Calculated properties

* α-cristobalite SiO₂(101) slab bearing 4.9 single silanols (≡Si-OH) per square nanometer of surface, band of the O-H stretch of hydrogen-bonded OH bonded to Si (2 modes per cell) at the reacting site before the step Hf-O-H* + ZrCl4 → Hf-O-ZrCl3* + HCl (earlier: HfCl4 binds at O-H and loses Cl as HCl, then H2O replaces the grafted group's Cl with OH, releasing HCl (three times)), 1.6 nm² cell: rev-vdW-DF2 bond length averaged over the stretching bonds 0.995 angstrom